Crystal  Symmetry  Method  Result
NaCrCl3  Cc  r2SCAN+U  largest atomic moment 3.47 μB; magnetisation 0.41 T; lead of parallel spins over the best other order 7 meV per magnetic atom
Ac₂O₂Te  I4/mmm  an optimally tuned hybrid (PBE-based, with a spin-orbit correction)  computed excess of the least direct gap over the band gap, by the optimally tuned hybrid 0.06 eV